Computed values

| Formula | Space group | Case | Method | Remark | Result |
|---|---|---|---|---|---|
| Ba2CuO2F2 | I4/mmm | neutral Ba-on-Cu antisite, 35-atom cell | r²SCAN | - | near-Fermi-level density of states (DOS, window half-width ≈ 0.4 eV) 0.086 states/eV per atom |
| K2TaSnO6 | Fm-3m | - | HSE | - | near-Fermi-level density of states (DOS, window half-width ≈ 0.4 eV) 0.413 states/eV per atom |
| Sc2ZnGa | P4/mmm | Si substituting for Ga, 1 in 8 | GGA-PBEsol | - | near-Fermi-level density of states (DOS, window half-width ≈ 0.4 eV) 0.630 states/eV per atom |
| Y2Pd5Cu5 | Pmmm, #47 | - | r2SCAN+rVV10 | - | near-Fermi-level density of states (DOS, window half-width ≈ 0.4 eV) 0.306 states/eV per atom |
| Co6Al5CdSi3 | C2/m, #12 | closely spaced dopants | BLYP | - | near-Fermi-level density of states (DOS, window half-width ≈ 0.4 eV) 0.618 states/eV per atom |
| NiSe | R-3m, #166 | - | HSE06+D3(BJ) | - | near-Fermi-level density of states (DOS, window half-width ≈ 0.4 eV) 0.508 states/eV per atom |
| SrCaPtLi | Cm, #8 | - | SCAN | - | near-Fermi-level density of states (DOS, window half-width ≈ 0.4 eV) 0.529 states/eV per atom |
| Zr6GaBi | Pm-3, #200 | - | r2SCAN+SOC | - | near-Fermi-level density of states (DOS, window half-width ≈ 0.4 eV) 1.150 states/eV per atom |
| Ag5Al3 | Cm, #8 | V_Al× (next to 8 Ag and 4 Al), 32 atoms per supercell | SG4 | - | near-Fermi-level density of states (DOS, window half-width ≈ 0.4 eV) 0.283 states/eV per atom |
| delta-AuSn | P63/mmc | Ag substituting for Au, 12.5% Ag | HSE | - | near-Fermi-level density of states (DOS, window half-width ≈ 0.4 eV) 0.323 states/eV per atom |
| Sr3Nb2O7 | I4/mmm, #139 | V_Nb×, 24 atoms per supercell | GGA-PBEsol | - | near-Fermi-level density of states (DOS, window half-width ≈ 0.4 eV) 0.406 states/eV per atom |
| Sc3HfAl8 | Cm, #8 | V_Sc× (next to 12 Al, 1 Hf and 3 Sc), 36 atoms per supercell | HSE | - | near-Fermi-level density of states (DOS, window half-width ≈ 0.4 eV) 0.386 states/eV per atom |
| TaSnS4 | P21/m | Sb substituting for Ta, 1 in 4 | HSE06+D3(BJ) | - | near-Fermi-level density of states (DOS, window half-width ≈ 0.4 eV) 0.129 states/eV per atom |
| MnFe2Ni3 | P4/nmm | - | HISS | - | near-Fermi-level density of states (DOS, window half-width ≈ 0.4 eV) 0.355 states/eV per atom; DOS spin polarization near EF -49.86 %; maximum site-projected spin moment 3.894 Bohr magnetons |
| Ti6C5 | C2/m | - | vdW-DF3-opt1 | - | near-Fermi-level density of states (DOS, window half-width ≈ 0.4 eV) 0.317 states/eV per atom |
| Ta4CoP | P4/mcc, #124 | C_P, substituted fraction x = 1/4 | GGA-PBEsol | - | near-Fermi-level density of states (DOS, window half-width ≈ 0.4 eV) 0.768 states/eV per atom |
| Nb3MoS7Se | R3m, #160 | V_S× (site 7 of 7), 36 atoms per supercell | HISS | - | near-Fermi-level density of states (DOS, window half-width ≈ 0.4 eV) 0.388 states/eV per atom |
| PdAgO3 | Cmmm, #65 | - | GGA-PBEsol | doubtful: the average over energy may be far from the value at the Fermi level itself, and can even change the other way | near-Fermi-level density of states (DOS, window half-width ≈ 0.4 eV) 0.402 states/eV per atom |
| Y4Se3S | Pm-3m, #221 | Ti_Y (next to 6 Se), substituted fraction x = 1/16 | optB88-vdW | doubtful: the average over energy may be far from the value at the Fermi level itself, and can even change the other way | near-Fermi-level density of states (DOS, window half-width ≈ 0.4 eV) 0.543 states/eV per atom |
| AgMnSnSe4 | Imma, #74 | - | GGA-PBEsol | - | near-Fermi-level density of states (DOS, window half-width ≈ 0.4 eV) 0.388 states/eV per atom; DOS spin polarization near EF -12.43 %; maximum site-projected spin moment 2.815 Bohr magnetons |
| Zr3V2C5 | C2/m, #12 | - | HSE | - | near-Fermi-level density of states (DOS, window half-width ≈ 0.4 eV) 0.281 states/eV per atom |
| Y4Au3Al | Pmm2, #25 | In_Au (site 1 of 3), substituted fraction x = 1/12 | r²SCAN | - | near-Fermi-level density of states (DOS, window half-width ≈ 0.4 eV) 0.756 states/eV per atom |
| TiNb5Mo6 | Immm | neutral Mo vacancy (next to 7 Nb and 1 Ti), 24-atom cell | HSE | - | near-Fermi-level density of states (DOS, window half-width ≈ 0.4 eV) 0.794 states/eV per atom |
| LaZrSi | P4/nmm, #129 | Ta_Zr, substituted fraction x = 1/8 | optPBE-vdW | - | near-Fermi-level density of states (DOS, window half-width ≈ 0.4 eV) 1.160 states/eV per atom |